{"compound": "the gas-phase reaction SI → S + I", "method": "a collision-limit estimate on CCSD(T)//PBE0-D3(BJ)", "remark": "not checked against measurements; spin-orbit coupling is treated only roughly", "log10 of the upper-bound first-order rate constant (s⁻¹) in the high-pressure limit at 200 °C": -7.6, "log10 of the upper-bound first-order rate constant (s⁻¹) in the high-pressure limit at 300 °C": -3.7, "log10 of the upper-bound first-order rate constant (s⁻¹) in the high-pressure limit at 400 °C": -0.9}
{"compound": "the gas-phase reaction GeCl2(NHMe2) → GeCl2 + HNMe2", "method": "a collision-limit estimate on ωB97M(2)//PBE0-D3(BJ)", "remark": "not checked against measurements", "log10 of the upper-bound first-order rate constant (s⁻¹) in the high-pressure limit at 200 °C": 5.9, "log10 of the upper-bound first-order rate constant (s⁻¹) in the high-pressure limit at 300 °C": 8.1, "log10 of the upper-bound first-order rate constant (s⁻¹) in the high-pressure limit at 400 °C": 9.6}